First-principles data

We ran MS2 on the (010) surface of Li2MnO2F [Cc] (4.4 Å film) and found that its conduction band minimum below the vacuum level is 3.57 eV.
When a free-standing 2D crystal of AlAgCl4 [#12] (2-layer) is calculated with LDA, the conduction band minimum below the vacuum level is 3.84 eV.
We ran r²SCAN on the (100) surface of Pb2SSe [P4/nmm] (6.4 Å film) and found that its conduction band minimum below the vacuum level is 3.83 eV.
When a sheet of PbBrI [R3m] (2 layers) is calculated with GGA-PBE (remark: doubtful), the conduction band minimum below the vacuum level is 3.82 eV.
We ran r²SCAN on a (11-20) slab of AlBAs2 [#160] (t_film = 5.5 Å) and found that its conduction band minimum below the vacuum level is 3.84 eV.
We ran GGA-PBE on the (11-20) surface of MgCd2Te3 [P3m1] (4.7 Å film) and found that its conduction band minimum below the vacuum level is 3.39 eV.
When a free-standing 2D crystal of SbGaSe2Te [#160] (1L nanosheet) is calculated with LDA (remark: doubtful), the conduction band minimum below the vacuum level is 4.64 eV.
When a (10-10) slab of Zn2CdSe3 [#186] (t_film = 3.5 Å) is calculated with r²SCAN, the conduction band minimum below the vacuum level is 3.42 eV.